According to PET-OMAD-S (machine-learned potential), intermetallic MgCuIn in #216 (remark: without LO-TO splitting) has an ω$_{max}$(Γ) of 220 cm-1.

According to GGA-PBEsol, the strontium calcium oxide Sr$_2$CaO$_3$ in #164 (ε$_{biax}$ = +1% in the (0001) plane, all other strains zero) (remark: without LO-TO splitting) has an ω$_{max}$(Γ) of 455 cm-1.

At the HSE06+D3(BJ) level, Cu2TiCl6 in R3 (remark: without LO-TO splitting) shows an ω$_{max}$(Γ) of 341 cm-1.

According to SevenNet-l3i5 (machine-learned potential), the lithium lanthanum antimonide Li$_3$LaSb$_2$ in #164 (fixed Li$_3$LaBi$_2$ cell) (remark: without LO-TO splitting) has an ω$_{max}$(Γ) of 318 cm-1.

At the r²SCAN level, intermetallic HgZnPb$_2$Bi$_4$ in #82 (remark: without LO-TO splitting) shows an ω$_{max}$(Γ) of 157 cm-1.

According to r²SCAN, Hg$_5$Cd$_3$S$_6$Se$_2$ in #156 (remark: without LO-TO splitting) has an ω$_{max}$(Γ) of 286 cm-1.

At the GGA-PBEsol level, Sc2CrAuC in P4/mmm (at 4 GPa) (remark: without LO-TO splitting) shows an ω$_{max}$(Γ) of 729 cm-1.

According to GGA-PBEsol, delafossite CuScO$_2$ in #166 (uniaxially strained by -3.6% along [0001]) (remark: without LO-TO splitting) has an ω$_{max}$(Γ) of 736 cm-1.